* Ti4PdPt3Sn4 (#215), applied [110]–[001] shear of +6.75%: DFT-HSE06 calculated lowest direct bandgap 0.880 eV